Calculated properties

| crystal | space group | system | method | remark | highest-frequency Γ mode without LO–TO splitting [1/cm] |
|---|---|---|---|---|---|
| double perovskite Ba2ScTaO6 | - | - | r²SCAN+D3(BJ)-ATM | without LO-TO splitting | 820 |
| CdLaYAl | No. 216 | on the lattice of MgLaYAl | DFT-PBEsol | without LO-TO splitting | 201 |
| AuGeSb | P213 | - | hybrid DFT (HSE06) | without LO-TO splitting | 202 |
| Sc2RuNi | No. 123 | - | SevenNet-0 (machine-learned potential) | without LO-TO splitting | 251 |